First-principles data

r2SCAN+U predicts that MnO7P2 [P-1] has a B/G of 1.62, a longitudinal elastic wave velocity (v_l) of 6.80 km/s, a shear wave velocity of 3.96 km/s, an average elastic wave velocity v_m of 4.39 km/s, a θ_Debye of 574 K and a lower limit of lattice thermal conductivity of 1.6 W m-1 K-1.
r2SCAN+U+rVV10 predicts that Ni(UO2)2(AsO4)2·12H2O [P-1] has an average net Bader charge per Ni atom of 1.42 e, an average net Bader charge per U atom of 3.09 e, an average net Bader charge per H atom of 0.64 e, an average net Bader charge per As atom of 2.86 e and an average net Bader charge per O atom of -1.19 e.
HSE06 hybrid DFT gives Sc2InIrO8 [Cmmm] a calculated bandgap of 0.73 eV.
r2SCAN meta-GGA predicts that the 119Sn Mössbauer effect in FeMg14Sn [P-6m2] has a Sn isomer shift relative to CaSnO3 or SnO2 of 2.20 mm/s and a QS(Sn) of 0.02 mm/s.